According to HSE06+D3(BJ), Te substituting for I (site 2 of 3) in Zr2I5Cl in Amm2 (20% Te) (remark: doubtful: the run may have ended in a false, metastable or unconverged electronic or spin state) has a computed widest gap near the Fermi level of 0.326 eV, a computed gap between filled and empty levels of 0.000 eV, a net spin moment of the cell of 0.000 μB and a largest spin moment on one atom of 0.000 μB.

At the HLE17 level, the KCsC2(010) surface in #62 (11.7 Å thick film) shows an ionization potential of 4.33 eV.

At the DFT-LDA level, Sc4CNS2 in #10 shows a density of states within about 0.4 eV of the Fermi level of 0.255 states/eV per atom.

According to DFT (PBEsol), the In6Ag7(10-11) surface in #166 (9.6 Å thick film) has a surface energy of 0.71 J/m².

At the r2SCAN meta-GGA level, the (010) surface of CuHgSI in Pna21 (8.3 Å film) shows an electron affinity of 4.12 eV.

According to vdW-DF3-opt2, a neutral Ga-on-Rh antisite (Ga_Rh) (next to 2 Ga, 2 Pt and 8 Rh) in GaPtRh6 in #12 (supercell size: 32 atoms, reference: pure elements) (remark: doubtful: it includes the strain energy of another functional's geometry) has a formation energy of -0.93 eV.

According to HSE06 hybrid DFT, the (010) surface of CaAg3Ga3 in P21/m (8.7 Å film) (remark: doubtful: it includes the strain energy of another functional's geometry) has a surface energy of 0.75 J/m².

At the WC level, Cu substituting for Pd in Pd3In in Pm-3m (1 in 24) shows a density of states within about 0.4 eV of the Fermi level of 0.682 states/eV per atom.

According to r2SCAN meta-GGA, Ga3In4P6As in #160 has a lattice constant a of 4.056 Å and a lattice constant c of 69.97 Å.

According to r2SCAN meta-GGA, the Pd2HoSi2(100) surface in #139 (4.1 Å thick film) (remark: doubtful: the cell isn't fully relaxed) has a surface energy of 1.56 J/m².

According to r²SCAN+rVV10, a neutral B self-interstitial (B_i) in rhombohedral boron nitride (cell size N_atoms = 64) has a largest shift of a host atom of 0.236 Å.

According to EAM (force field), Al5TaTi4 in #123 (remark: doubtful: it relaxed to a cell whose proportions differ from the given one's by over 8%) has an elastic constant C11 of 167.0 GPa, an elastic constant C12 of 38.32 GPa, an elastic constant C13 of 61.00 GPa, an elastic constant C33 of 84.59 GPa and an elastic constant C44 of 27.07 GPa.

At the r2SCAN meta-GGA level, a neutral Pd-on-Ge antisite (Pd_Ge) in Sn3PdLa3Ge2 in #157 (cell size N_atoms = 27) shows a density of states within about 0.4 eV of the Fermi level of 0.509 states/eV per atom.

According to DFT (PBEsol), the RuMo2TiN4(11-20) surface in #164 (7.1 Å thick film) has a work function of 4.14 eV.

According to HSE12s, the Fe2LuSi2(100) surface in #139 (3.9 Å thick film) (remark: doubtful: it includes the strain energy of another functional's geometry) has a surface energy of 0.37 J/m².

According to r2SCAN meta-GGA, La substituting for Nb in Nb3S4 in P63/m (8.33% La) (remark: doubtful: the result may have an error that comes from the set-up or the analysis) has a mean distance from the doped site to its 8 nearest neighbours of 2.947 Å.

At the r²SCAN+D3(BJ)-ATM level, the Ag2ClF2(001) surface in #70 (9.5 Å thick film) shows a surface energy of 0.36 J/m².

According to HSE06 hybrid DFT, As replacing Si (As_Si) (4-fold site) in Au4MgBa2Si3 in #115 (site fraction 1/12) has a density of states within about 0.4 eV of the Fermi level of 0.343 states/eV per atom.

At the HSE06 hybrid DFT level, NiBa3O4 in #167 shows a net spin moment of the cell of 8 μB and a largest spin moment on one atom of 1.516 μB.

According to HSE06 hybrid DFT, C replacing Ge (C_Ge) in ilmenite-type magnesium metagermanate (site fraction 1/8) (remark: doubtful: it includes the strain energy of another functional's geometry) has a substitution energy of 3.53 eV.

According to DD-RSH-CAM, Bi replacing Ge (Bi_Ge) in magnesium orthogermanate (Mg2GeO4) in #74 (doped with 12.5% bismuth) has a computed gap between filled and empty levels of 2.763 eV, a net spin moment of the cell of 1 μB and a largest spin moment on one atom of 0.225 μB.

At the TM level, the In2Pd(111) surface in #225 (14.7 Å thick film) shows a density of states within about 0.2 eV of the Fermi level of 0.387 states/eV per atom.

At the PET-OMat-S (machine-learned potential) level, In6Te4SeS3 in P1 shows a volume of 28.0 Å³ per atom.

According to DFT-LDA, BiCa2Sb in #160 (remark: doubtful: it includes the strain energy of another functional's geometry) has a formation energy of -0.81 eV per atom.